First-principles data

Q: What does HSE06 hybrid DFT give for O interstitial defect in the vicinity of the monoclinic HfO2(001)/a-SiO2 interface (2.2 Å into the monoclinic HfO2 from interface 1, bonded to 2 Hf + 1 O at charge +2, bonded to 2 Hf + 1 Si at charge -2) (remark: one site in one model; a metastable level; the defect moves or rebonds away from this site; not converged with the cell's size; its depth differs with its charge; this method missed its lab check)?
A: The transition level above valence band of amorphous SiO2 (-1/-2) is 2.19 eV and the transition level below conduction band of amorphous SiO2 (-1/-2) is 5.28 eV.

Task: estimate the HSE06 hybrid DFT result for a Ga-site vacancy close to the interface of SiO2 on the polar GaN faces (0.6 Å into the GaN from interface 1 (Ga-face (0001) GaN against SiO2), site bonded to 3 N + 1 O) (remark: one site in one model; a metastable level; includes a wider rearrangement of the stack; the carrier is trapped on other atoms nearby; this method missed its lab check).
Answer: transition level above valence band of amorphous SiO2 (+1/0) 4.08 eV and transition level below conduction band of amorphous SiO2 (+1/0) 3.40 eV